Computed values

crystal & symmetry & system & method & remark & result & measured \\
\hline
cyclo[C(CF$_{3}$)CHC(CF$_{3}$)OSiHO](ads) on Ir(211) & - & - & rev-vdW-DF2 & - & shortest interfacial C–Ir bond, adsorbate C to surface Ir 2.10 angstrom; shortest interfacial Si–Ir bond, adsorbate Si to surface Ir 2.35 angstrom; longest F-C bond length in the adsorbate 1.37 angstrom; longest intra-adsorbate C-C bond length 1.53 angstrom; adsorbate C–O bond length 1.39 angstrom; adsorbate O–Si bond length 1.70 angstrom & - \\
Au substituting for Si at the Σ5 (310)[001] symmetric tilt grain boundary in diamond-cubic Si & - & charge 0, one solute atom per 0.94 nm² & HSE & not checked against measurements & E$_{seg}$,min (from a bulk Si substitutional site, negative if bound) -0.78 eV & - \\
4H-SiC & No. 186 & $\mathrm{O_{C}}$, on the hexagonal site of C, net spin 0 μB at charge +2 and 1 μB at charge +1 & r²SCAN & such energies were too low in their lab check & photon energy of vertical emission on electron capture at charge +2, if radiative 0.51 eV; E$_{abs}$ for electron photoemission to the conduction band from q = +1 (vertical) 1.56 eV; E$_{em}$^vert (h⁺ capture, initial q = +1) 1.05 eV; Franck-Condon photoionization energy for hole release from charge +2 2.10 eV & - \\
W self-adatom on W(110) with 25 at.% Sn in the outermost layer & - & - & r2SCAN+rVV10 & the added element's arrangement is assumed & minimum adatom–W distance at the TS of the lowest-barrier hop 2.27 angstrom; adatom z coordinate at the saddle point of the easiest hop, with the clean surface's topmost atom at z = 0 1.35 angstrom; QTAIM (Bader) charge at the saddle point of the lowest-barrier hop -0.02 e; magnitude of the adatom's Hirshfeld spin moment at the transition state of the lowest-barrier hop 0.89 μB & - \\
amorphous In-Ga mixed oxide with a molar In-to-Ga ratio of 1:1 & - & O atom (bonded to 3 In and 1 Ga; 3.34 Å from the defect) at interstitial H (charge +1; as a hydroxyl; nearest metals Ga at 2.5 Å, Ga at 2.6 Å, In at 2.7 Å, In at 3.0 Å and In at 3.0 Å) & LAK on r2SCAN geometries & such values missed their lab check; a learned potential made the glass & electric quadrupole coupling constant C_Q of the O-17 nucleus 2.46 MHz & - \\
MgO & Fm-3m & N on O's site, charge +1, 2 unpaired electrons & PBEsol (partly with r2SCAN force constants) + T-matrix & not checked against measurements; the defect's scattering is probably a little low; a weak resonance can come from the cell's size; leaves out scattering by the defect's spin or reorientation; sensitive to a small gap between the defect's levels & ν$_{res}$ for phonon scattering 3.1 THz & - \\
elementary step HCOOH* → CHOH* + O* on CO-covered Rh(111) with 6.0 preadsorbed CO per nm² & - & 1.01 nm² cell & optB88-vdW//rev-vdW-DF2 & not checked against measurements & reaction energy for separately adsorbed reactants and products 0.63 eV & - \\
amorphous HfO$_{2}$ with 3.3 Br per nm² put in place of OH, relative to a starting surface with 6.7 OH per nm² & - & 1.20 nm² cell & RPBE//r2SCAN+rVV10 & a rebuilt layer, which a real surface needn't reach; one patch of a glass that a learned potential made & change in the vacuum level from the unmodified surface, with potentials aligned deep in the slab 1.53 eV & - \\
hydroxylated (0001) surface of wurtzite ZnO with 5.6 bridging OH groups per nm² & - & reaction MoO2Cl2 → MoO2Cl* + Cl*, 1.08 nm² cell, gas at 10 Pa & transition-state theory on HSE06-D3(BJ)//r2SCAN+rVV10 & r2SCAN+rVV10 missed its lab check on sticking probabilities; a higher saddle may lie on the way; a lower path may exist; includes a rearrangement of the surface; other bonds change too; the polar slab has an unscreened field; the product can fall back, so it assumes a further step that takes 1 s & log10 of net reaction events per site per second at 150 °C, disregarding competing reactions 0.4; log10 of net reaction events per site per second at 250 °C, disregarding competing reactions 0.4; log10 of net reaction events per site per second at 350 °C, disregarding competing reactions 0.4; log10 of net reaction events per site per second at 450 °C, disregarding competing reactions 0.4 & - \\
addition WOF$_{4}$(g) + NH$_{3}$(g) → W(NH$_{2}$)(OH)F$_{4}$(g) & - & - & transition-state theory with Eckart tunneling on r2SCAN-D4//ωB97X-D3(BJ) (ωB97X-V for some structures) & not checked against measurements; may be far slower at low pressure & common logarithm of the high-pressure limiting rate coefficient in cm³ molecule⁻¹ s⁻¹ at 100 °C -26.4; common logarithm of the high-pressure limiting rate coefficient in cm³ molecule⁻¹ s⁻¹ at 200 °C -23.6; common logarithm of the high-pressure limiting rate coefficient in cm³ molecule⁻¹ s⁻¹ at 300 °C -21.7; common logarithm of the high-pressure limiting rate coefficient in cm³ molecule⁻¹ s⁻¹ at 400 °C -20.4 & - \\
amorphous SiO2 with 4.1 OH per nm² & - & reaction Ru(PhEt)(Et-chd) → Ru(PhEt)* + Et-chd (Ru(PhEt)(Et-chd) = (1-ethyl-1,4-cyclohexadiene)(ethylbenzene)ruthenium) at a full inhibitor layer of bis(dimethylamino)dimethylsilane (bound by SiMe2(NMe2)2 + H* → SiC4H12N* + C2H7N; 2.1 per nm²), less one molecule per cell,, 1.45 nm² cell, gas at 10 Pa & transition-state theory on r2SCAN+rVV10 & not checked against measurements; from a constrained structure, not a true saddle; one patch of a glass that a learned potential made; other bonds change too; the constraint may raise the top; the products lie above the transition state; the reference layer relaxed to a lower form; the slab has a lower form; with estimated vibrations & log10 of net reaction events per site per second at 150 °C, disregarding competing reactions -28.2; log10 of net reaction events per site per second at 250 °C, disregarding competing reactions -23.2; log10 of net reaction events per site per second at 350 °C, disregarding competing reactions -19.8 & - \\
bare rutile SnO2(110) & - & reaction Sn(CF3COO)2* + CF3COOH(g) → Sn(CF3COO)3* + H* (on O) at a top Sn atom (originally bonded to 5 O), 1.29 nm² cell & rev-vdW-DF2//r2SCAN+rVV10 & not checked against measurements; a state may be metastable; sensitive to the slab's thickness & reaction energy ΔE for taking up the ligand -1.26 eV & - \\
wurtzite AlN & P63mc & Zn on Al's site next to interstitial H, charge 0, atom: Zn with 1 H at 1.78 Å and 4 N at 1.94 to 2.43 Å, part of the defect & HSE06 ΔSCF on r2SCAN geometries & such values missed their lab check, which had only other elements & Zn 2p core-level binding energy shift relative to substitutional Zn on the Al site in charge state -1 1.36 eV & - \\
Al$_{3}$Ti & No. 139 & chlorine displaced off-center from the titanium lattice site, D022 structure & RPBE + defect scattering theory & not checked against measurements & orientationally averaged specific residual resistivity (dilute limit) 42.7 μΩ cm per at.% & - \\
single sulfur atom substituted into the molybdenum lattice 4.6 Å beneath the (100) face & - & - & RPBE on rescaled rev-vdW-DF2 geometries & the same calculation in rev-vdW-DF2 missed its lab check on pure metals & E$_{sub}$ (S from H$_{2}$S(g) − H$_{2}$(g), Mo to Mo(s)) 2.19 eV & - \\
adlayer of dmbd on Al-terminated RuAl(100) & - & 1.07 nm² cell, dmbd: 2,3-dimethylbutadiene & optB88-vdW//rev-vdW-DF2 & not checked against measurements & E$_{ads}$ per adsorbate at 0.9 nm⁻² (average, negative = bound) -2.09 eV; E$_{ads}$ per adsorbate at 1.9 nm⁻² (average, negative = bound) -1.91 eV; E$_{ads}$ per adsorbate at 2.8 nm⁻² (average, negative = bound) -1.71 eV & - \\
Ir$_{3}$Si & No. 140 & r2SCAN structure & GGA-PBEsol & - & specific Sharvin conductance, (001) plane 0.391 ×10¹⁵ S/m²; specific Sharvin conductance, (100) plane 0.375 ×10¹⁵ S/m²; specific Sharvin conductance, (110) plane 0.378 ×10¹⁵ S/m²; specific Sharvin conductance, (101) plane 0.391 ×10¹⁵ S/m²; specific Sharvin conductance, (111) plane 0.391 ×10¹⁵ S/m² & - \\
CoSi$_{2}$ & No. 225 & (111) surface plane, outer planes as cut: Co/Si/Si/Co at depths of 0.0/0.8/2.3/3.1 Å & optB88-vdW//rev-vdW-DF2 & not checked against measurements & work function Φ 4.50 eV & CoSi2 (Fm-3m): work function 4.62 eV (polycrystal) \\
isolated neutral Be–Tc diatomic system & - & lowest electronic state found, classical scattering by the repulsive part of the potential, by centre-of-mass energy & scalar-relativistic r2SCAN & not checked against measurements & diffusion cross-section Q⁽¹⁾ at E = 100 eV 2.17 Å²; diffusion cross-section Q⁽¹⁾ at E = 300 eV 1.19 Å²; diffusion cross-section Q⁽¹⁾ at E = 1000 eV 0.533 Å²; diffusion cross-section Q⁽¹⁾ at E = 3000 eV 0.220 Å² & - \\
aqueous cleavage of the Si-O bond of Si(OH)3-OSiH3 (a cluster model of SiO2) by water (helped by acetic acid) & - & 3 further explicit waters, etchant at 1 mol/L, associative path & ωB97M-V/C-PCM//B3LYP-D4 & this method missed its lab check; in ωB97M-V/SMD it lies below a neighboring minimum, so is no barrier from that side & Gibbs energy ΔG of transition state 3 (hydrogen transfer step) with respect to infinitely separated reactants at 25 °C 76.5 kJ/mol & - \\
a-WO$_{3}$ surface (4.1 OH nm⁻²) representing the native oxide of tungsten & - & reaction O-H* + MoCp2H2 → O-MoH(C5H5)2* + H2 (MoCp2H2 = bis(cyclopentadienyl)dihydridomolybdenum), 1.46 nm² cell & rev-vdW-DF2//r2SCAN+rVV10 & r2SCAN+rVV10 missed its lab check on barriers; from a constrained structure, not a true saddle; its electronic state is in doubt; one patch of a glass that a learned potential made & activation energy from the adsorbed state 2.46 eV; apparent activation energy relative to the separated reactants 1.24 eV & - \\
CH$_{3}$NC(CH$_{3}$)NCH/Ru(10$\bar{1}$5) & - & - & r2SCAN+rVV10//rev-vdW-DF2 & the same calculation in rev-vdW-DF2 missed its lab check & E$_{f}$ [CH$_{4}$(g)/NH$_{3}$(g)/H$_{2}$(g) reference] 3.45 eV & - \\
single Sc adatom on suspended graphene with a Stone–Wales (55-77) defect & - & at the transition state for passing through & r2SCAN+rVV10 & - & perpendicular distance from the mid-plane of the sheet 0.36 angstrom; q$_{Bader}$(Sc) 1.76 e; μ_Sc (Hirshfeld) 0.05 μB; total magnetization 1 μB; shortest Sc–C interatomic distance 2.01 angstrom; distortion energy of the sheet 8.50 eV & - \\
amorphous In-Ga oxide (In:Ga = 2:1) & - & O atom (neighbours In at 2.08 Å (which has 5 O), In at 2.15 Å (5 O), In at 2.15 Å (5 O), In at 2.42 Å (6 O)), defect-free, quenched sample 1 & r²SCAN & not checked against measurements; a learned potential made the glass & O 1s binding energy shift in the initial-state approximation, relative to the O mean in the pristine film -0.04 eV & - \\
disordered RuO2 layer on Ru(0001), with 3.8 OH per nm² (a model of ruthenium's native oxide) & - & HfCl4 adsorbed on a full inhibitor layer of bis(dimethylamino)dimethylsilane (bound by SiMe2(NMe2)2 + H* → SiC4H12N* + C2H7N; 1.9 per nm²), less one molecule per cell,, 1.57 nm² cell & optB88-vdW//r2SCAN+rVV10 & not checked against measurements; its electronic state is in doubt; one patch of a glass that a learned potential made & energy change on adsorption of the intact molecule (negative if bound) -1.97 eV & - \\
the aqueous conversion of [Sr(C3H2O4)(H2O)6] (square antiprismatic, singlet, ligand bound by 2 carboxyl O) to [Sr(C3H2O4)(H2O)6] (capped trigonal prismatic, singlet, ligand bound by 1 carboxyl O) & - & ligand, in any protonation state: malonate & LC-ωPBE-D3(BJ)/SMD//B3LYP-D4 with no outer waters & not checked against measurements & ΔG°(25 °C) 4.1 kJ/mol & - \\
isolated neutral Sn–Pt diatomic system & - & lowest electronic state found, classical scattering by the repulsive part of the potential, by centre-of-mass energy & scalar-relativistic Hartree-Fock & not checked against measurements & diffusion cross-section Q⁽¹⁾ at E = 100 eV 5.76 Å²; diffusion cross-section Q⁽¹⁾ at E = 300 eV 3.78 Å²; diffusion cross-section Q⁽¹⁾ at E = 1000 eV 2.18 Å²; diffusion cross-section Q⁽¹⁾ at E = 3000 eV 1.22 Å² & - \\
Cu & No. 225 & B_i–F_Cu defect pair, 108-site supercell, 1.42 Å apart, sharing no host neighbours, B beside 4 Cu & RPBE on rescaled r2SCAN geometries & not checked against measurements; the lone B has another site of nearly the same energy; the interaction reaches far, so further shells and periodic images may matter & binding energy of the complex (positive if association is favoured) 0.829 eV & - \\
S replacing Si at the (211) twin in C11b-structured WSi$_{2}$ & - & one solute atom per 0.85 nm² & GGA-PBEsol & not checked against measurements & min E$_{seg}$ vs. substitutional solute in bulk WSi$_{2}$ (E$_{seg}$ < 0: segregation favored) -1.24 eV & - \\
amorphous Ta2O5 with 4.7 OH per nm² & - & reaction O-[C4H12NSi]* + Hf(NMe2)4 → O-Hf(NMe2)3* + [C4H12NSi]NMe2 (Hf(NMe2)4 = tetrakis(dimethylamido)hafnium) at a full inhibitor layer of bis(dimethylamino)dimethylsilane (bound by SiMe2(NMe2)2 + H* → SiC4H12N* + C2H7N; 3.1 per nm²), 1.27 nm² cell, gas at 10 Pa & transition-state theory on r2SCAN+rVV10 & not checked against measurements; a higher saddle may lie on the way; an unconfirmed saddle; one patch of a glass that a learned potential made; the slab has a lower form; with estimated vibrations & log10(ν / s⁻¹) of the reaction out of the adsorbed state at 250 °C 8.5 & - \\
reaction Ru(Me-amd)2(CO)2* → Ru(CH3NC(CH3)NCH2)(Me-amd)(CO)2* + H* on Ru/Si-terminated CsCl-type RuSi(110) & - & Me-amd: N,N'-dimethylacetamidinate & RPBE//rev-vdW-DF2 & no saddle, and the path may rise further; the reactant is unbound in this method, so this means little & ΔE$_{max}$ of the proposed path vs. adsorbed reactant 0.55 eV & - \\
capacitor at V = 0 (film: wurtzite Al$_{0.67}$Sc$_{0.33}$N (0001), both electrodes: TiN (111) with Ti termination) & - & 10 cation planes thick, ordered alloy with zigzag chains of the rarer cation, rock-salt TiN strained to fit the film, abrupt single-domain model & PBEsol on r2SCAN+rVV10 geometries & the same calculation in HSE06 missed its lab check; the electrode is strained by up to 5.6% & E$_{C}$ − E$_{F}$ at the interface that the polarisation points away from 0.53 eV; electron Schottky barrier height with polarization pointing toward the interface 1.50 eV; hole Schottky barrier height with polarization pointing away from the interface 2.36 eV; Schottky barrier for holes Φ$_{Bp}$ (P toward the contact) 1.39 eV & - \\